Simulation summary

Compound, Symmetry, Case, Theory, Result
Mg2Pd4Sn3, -, "(001) film, t_film ≈ 9 Å, surface ∥ parent {0001}_hex, Si replacing the outermost Sn", PBEsol, N(E) within ~0.2 eV of EF 0.433 states/eV per atom
hexagonal Zr3Pt2AuAl3, "P-62m, hexagonal", "(10-10)-oriented surface, t_film = 11.8 Å", PBEsol, surface formation energy 2.1 J m⁻²
CaCrNiAs2, I-4m2, "Mo substituting for Cr, 1 in 5", PBEsol, N(E) within ~0.4 eV of EF 0.606 states/eV per atom; spin polarization near the Fermi level 8.02 %; M_tot per cell 7.946 μ_B; highest spin magnetic moment among all atomic sites 1.927 μ_B
MgPd2As, Cmcm, -, r2SCAN, formation energy from the elements -0.6 eV per atom